First-principles data

[PBEsol ΔSCF on r²SCAN geometries] diamond-cubic germanium (#227), substitutional Sn (Sn_Ge), at the measured lattice, charge 0, atom: Ge with 3 Ge at 2.44 Å and 1 Sn at 2.58 Å, 2.6 Å from the defect (remark: such values missed their lab check; one k-point can split like atoms by about 0.3 eV): ΔE_B(Ge 2p) relative to the perfect crystal = -0.09 eV
[r²SCAN ΔSCF on HSE06 geometries] nitrided GeO2 on (001) germanium, Ge atom (bonded to 4 Ge at 2.46 to 2.57 Å; 2.0 Å into the Ge from the interface) in a stack (remark: atoms' shifts narrowly missed their lab check; one small model of the interface): Ge 2p binding energy shift relative to the average inside the Ge layer = -0.01 eV
[r²SCAN ΔSCF] rutile GeO2 (P42/mnm), N on O's site next to a vacancy of O, charge -1, atom: Ge with 1 N at 1.80 Å and 4 O at 1.82 to 1.90 Å, 1.8 Å from the defect (remark: such values missed their lab check): ΔE_B(Ge 2p) relative to the perfect crystal = -0.76 eV, initial-state component of the germanium 2p XPS chemical shift, referenced to the defect-free host = -0.50 eV, final-state relaxation contribution to the Ge 2p BE shift from the perfect-lattice value = -0.26 eV
[r²SCAN ΔSCF] zincblende Si0.5Ge0.5 (#216), Ga-H pair (Ga_Si–H_i), an ordered alloy, charge 0, atom: Ge with 1 H at 1.58 Å and 3 Si at 2.38 Å, 1.6 Å from the defect (remark: such values missed their lab check; one k-point can split like atoms by about 0.3 eV): ΔE_B(Ge 2p) relative to the perfect crystal = 0.39 eV, initial-state component of the germanium 2p XPS chemical shift, referenced to the defect-free host = 0.35 eV, final-state relaxation contribution to the Ge 2p BE shift from the perfect-lattice value = 0.04 eV